DFT results

Compound  Symmetry  Case  Functional  G0W0 band gap with spin-orbit coupling (r2SCAN+U starting point) [eV]  Conduction-band-edge exchange splitting ΔEex (G₀W₀/r²SCAN+U, with SOC) [eV]
orthorhombic CaCuPt₂O₆  Cmmm  start: r²SCAN+U  G0W0 from r²SCAN+U with spin-orbit coupling  1.90  0.00